Computed values

Crystal; Symmetry; System; Theory; Remark; ²⁹Si a_iso [MHz]; ²⁹Si anisotropic hyperfine parameter b (with A∥ = a + 2b) [MHz]
4H-silicon carbide; P63mc; (Sc_Si–Si_C) defect complex, 4H polytype, charge 0, spin 1/2, on the quasi-cubic site of C and the quasi-cubic site of Si, about C3v symmetry, nucleus: Si with 4 C at 1.90 Å, 3.22 Å from the atom with the most spin; DD-PBE0 on HSE06 geometries; the isotropic part lacks core polarization; -26.0; -0.36
diamond cubic Si; Fd-3m; interstitial Ti, charge 0, spin 1, about C3v symmetry, nucleus: Si with 4 Si at 2.33 to 2.44 Å and 1 Ti at 2.43 Å, 2.43 Å from the atom with the most spin; DD-PBE0 on HSE06 geometries; "the ground state is unsure; the isotropic part lacks core polarization"; 20.7; -0.58
β-silicon nitride; -; Se_N, charge -2, spin 1/2, on the N site with 3 Si at a mean 1.74 Å, about C1 symmetry, nucleus: Si with 3 N at 1.79 to 1.86 Å, 1 Se at 2.36 Å and 1 Si at 2.45 Å, 2.99 Å from the atom with the most spin; HSE06 hybrid DFT; "this charge is never the stable one; the isotropic part lacks core polarization"; -126; -10.0
monoclinic hafnium oxide; -; (Si_Hf–Sn_Hf) defect complex, charge -1, spin 1/2, about C1 symmetry, nucleus: Si with 4 O at 1.65 to 1.72 Å, part of the defect, 3.92 Å from the atom with the most spin; DD-PBE0 on HSE06 geometries; "this charge is never the stable one; the isotropic part lacks core polarization"; -22.0; -0.98